Crystal	Symmetry	System	Method	Remark	Result
Al7 As3 P4	R3, no. 146	-	r2SCAN	-	D_calc 2.971 g/cm³; average distance from each atom to its closest neighbor 2.389 Å; a-axis length 10.40 Å; lattice parameter c 9.627 Å; average nearest-neighbor distance around As (CN = 4) 2.447 Å
H2 Hf1 Te1	R3m, no. 160	neutral H vacancy (site 1 of 2), 64-atom cell, chemical potentials of the pure elements	r2SCAN	-	defect formation enthalpy ΔHf 0.2 eV
Al4 Ir3 Rh1	I4/mmm, no. 139	-	PET-OMAD-S (machine-learned potential)	-	lowest optical phonon frequency at Γ (imaginary shown as negative) 111.9 1/cm
Bi1 Cu3 O6 Y2	C2/m, no. 12	-	PBEsol	-	average electron effective mass 2.01 m0
Mo2 V2 W1	R3̄m, no. 166	(101̄1)-oriented surface, slab thickness = 3.6 Å	r2SCAN	-	calculated energy gap 0.0 eV
MnAg3Se4	I-42m	(100) surface, 11.7 Å film	PBEsol	-	work function Φ 5.4 eV
Ba4 La1 O5	I4, no. 79	-	r2SCAN	-	mean density of states in a window of roughly ±0.2 eV centred on EF 0.211 states/eV per atom
K1 Li1 Na1 Ni1 O2	I4̄m2, no. 119	-	PBEsol+SOC	doubtful: the average over energy may be far from the value at the Fermi level itself, and can even change the other way	mean density of states in a window of roughly ±0.4 eV centred on EF 0.445 states/eV per atom